A C–Mg defect pair (CO–MgZr) in m-ZrO2 (charge -1, spin 1/2, on the O site with 3 Zr at a mean 2.09 Å, about C1 symmetry, nucleus: Zr with 6 O at 2.10 to 2.29 Å and 1 C at 2.38 Å, 2.38 Å from the atom with the most spin) was studied in r2SCAN on HSE06 geometries (remark: this charge is never the stable one; the isotropic part is numerically unsure by about 3 MHz; the isotropic part lacks core polarization; in a test radical the isotropic part was over 25% off the all-electron value), where its isotropic ⁹¹Zr HFCC equals -43.6 MHz. Within DD-PBE0 on HSE06 geometries, Al on the Si site (AlSi) in zircon (ZrSiO4) (charge 0, spin 1/2, about Cs symmetry, nucleus: Zr with 8 O at 2.07 to 2.30 Å, 2.22 Å from the atom with the most spin) (remark: a lower, rearranged state exists; the isotropic part is numerically unsure by about 3 MHz; the isotropic part lacks core polarization) is found to have an isotropic ⁹¹Zr HFCC of 8.74 MHz. Within DD-PBE0 on HSE06 geometries, an Y–H defect pair (Y_Hf–H_i) in HfZrO4 (space group Pc, #7) (polar orthorhombic phase, Hf and Zr in alternate (001) planes, charge -1, spin 1/2, about C1 symmetry, nucleus: Zr with 7 O at 2.03 to 2.30 Å, 3.55 Å from the atom with the most spin) (remark: hardly checked against measurements for such a metal; this charge is never the stable one; much of the isotropic part may be the PAW potential's error; the isotropic part is numerically unsure by about 3 MHz; the orbital term is left out, and may be large; the isotropic part lacks core polarization) is found to have an isotropic ⁹¹Zr HFCC of -11.1 MHz. Within hybrid DFT (HSE06), a Ca–Zr defect pair (CaAl–ZrAl) in alpha-Al2O3 (charge +1, spin 1/2, about C1 symmetry, nucleus: Zr with 6 O at 2.01 to 2.09 Å, part of the defect, 5.37 Å from the atom with the most spin) (remark: the isotropic part is numerically unsure by about 3 MHz; the isotropic part lacks core polarization) is found to have an isotropic ⁹¹Zr HFCC of 0.08 MHz. A Ga–Zr defect pair (GaAl–ZrAl) in AlN (charge 0, spin 1/2, about Cs symmetry, nucleus: Zr with 5 N at 2.06 to 2.72 Å, part of the defect and with the most spin) was studied in PBEsol on HSE06 geometries (remark: hardly checked against measurements for such a metal; much of the isotropic part may be the PAW potential's error; the isotropic part is numerically unsure by about 3 MHz; the orbital term is left out, and may be large; the isotropic part lacks core polarization), where its isotropic ⁹¹Zr HFCC equals 58.7 MHz. Within r2SCAN on HSE06 geometries, Sc on Hf's site next to Zr on Hf's site in HfO2 (space group Pca21) (charge 0, spin 1/2, about C1 symmetry, nucleus: Zr with 7 O at 2.02 to 2.29 Å, part of the defect, 3.73 Å from the atom with the most spin) (remark: the isotropic part is numerically unsure by about 3 MHz; the electron may be partly the host's own; the isotropic part lacks core polarization; in a test radical the isotropic part was over 25% off the all-electron value) is found to have an isotropic ⁹¹Zr HFCC of 1.19 MHz.